Computed values

When Dy5Sb2(010) (space group Cmcm) is calculated with r²SCAN+rVV10, the surface energy is 0.99 J/m².
We ran r²SCAN, for the best-conducting or the mean polarisation on Fe7Ni3 (space group C2/m) and found that its energy of the lowest plasmon for the best-conducting or the mean polarisation is 7.01 eV.
When Y2CSe (space group R-3m) is calculated with HSE06, the calculated band gap is 0.30 eV.
When CaMn4Al8 (space group I4/mmm) is calculated with r²SCAN+DMFT at 600 K with a fixed double counting, paramagnetic, with an assumed rate for phonons, the resistivity at 600 K by DMFT is 115 μΩ cm.
When chalcopyrite copper gallium ditelluride is calculated with HSE06+D3, the calculated band gap is 1.57 eV. As measured, it has a band gap of 1.23 eV (chalcopyrite).
When LiHf3Si3 (space group C2/m) is calculated with r²SCAN, the shear modulus is 91 GPa and the Young's modulus is 223 GPa.
We ran r²SCAN+rVV10 on α-Bi2O3 (space group P21/c) and found that its mean linear thermal expansion at 300 K in the full quasi-harmonic approximation by r2SCAN is 10.4 10⁻⁶/K and its share of the positive part of the expansion at 300 K that modes with a negative Grüneisen parameter cancel, by r2SCAN is 1 %. Experiment gives it a linear thermal expansion coefficient of 14 10⁻⁶/K (α, 298 to 1003 K, mean over a temperature range).
We ran r²SCAN on Ru5Si3 (space group Pbam) and found that its ratio of the second-greatest to the greatest of the three principal plasma energies is 0.62, its share of sunlight that a flat surface absorbs is 41 %, its transmittance of daylight through a film 10 nm thick is 18 %, its plasmonic quality −ε1/ε2 at 633 nm is 0.00, its reflectance at 633 nm is 56 % and its contrast of the reflectance between polarisations at 633 nm is 5 points.
We ran Boltzmann equation in r²SCAN on CaIn2O4 (space group Pnma) (temperature: 300) and found that its mean lattice thermal conductivity in r2SCAN at 300 K is 3.46 W/(m K), its lattice thermal conductivity in its worst direction at 300 K by the Boltzmann equation in r2SCAN is 2.27 W/(m K), its ratio of the best direction's lattice thermal conductivity to the worst's at 300 K by the Boltzmann equation in r2SCAN is 2.50, its mean width of the phonons, as a share of their frequency, at 300 K by the Boltzmann equation in r2SCAN is 3.36 % and its share of the lattice thermal conductivity that is tunnelling between modes at 300 K by the Boltzmann equation in r2SCAN is 14.20 %.
We ran AMSET without the carriers' screening of phonons (r²SCAN's bands fitted to HSE06's, with spin-orbit coupling) on Cd5SeS4 (space group R3m) and found that its mobility of holes at 600 K by AMSET is 10 cm²/(V s), its peak power factor with holes at 600 K by AMSET is 2.6 μW/(cm K²), its Seebeck coefficient with 10¹⁹ holes per cm³ at 600 K by AMSET is 328 μV/K, its peak figure of merit with holes at 600 K for an assumed lattice is 0.12, its mobility of holes at 600 K by AMSET along the second-best axis is 14 cm²/(V s) and its rate at which polar phonons scatter holes in the pure crystal at 600 K is 183.5 per ps.
We ran r²SCAN+rVV10, from the optical spectrum on PbGe3 (space group P-4m2) and found that its plasma energy of the free electrons is 1.76 eV.
When Ca4Cu3Ga (space group Pmm2) is calculated with r²SCAN+rVV10, the plasma frequency along a is 3.79 eV, the plasma frequency along b is 4.54 eV, the plasma frequency along c is 2.92 eV and the highest plasma frequency of any direction is 4.54 eV.